Calculations on a free-standing (101) slab of polar orthorhombic (Pca21) HfO2 with 7 cation layers (polar axis along c, clean surfaces) with r2SCAN+rVV10 (remark: not checked against measurements; it may have no barrier to the lower form; only metastable) yield an average M–O_2c bond length on the positive polar face of 2.00 Å, a mean Bader charge of 2-coordinate oxygen at the positively polarised face of -1.26 e, an average M–O_3c bond length on the positive polar face of 2.13 Å and a mean Bader charge of 3-coordinate oxygen at the positively polarised face of -1.32 e.

Calculations on a free-standing (010) slab of antipolar orthorhombic (Pbca) Hf0.5Zr0.5O2 with 6 cation layers (clean film at a biaxial strain of -3%, Hf planes alternating with Zr planes, indexed to a 10.0 × 5.2 × 5.1 Å bulk cell) with r2SCAN+rVV10 (remark: not checked against measurements) yield an average surface M–O_2c bond length of 1.99 Å, an average Bader charge on surface O atoms bonded to 2 cations of -1.25 e, an average surface M–O_3c bond length of 2.09 Å, an average Bader charge on surface O atoms bonded to 3 cations of -1.32 e, an average surface M–O_4c bond length of 2.18 Å and an average Bader charge on surface O atoms bonded to 4 cations of -1.33 e.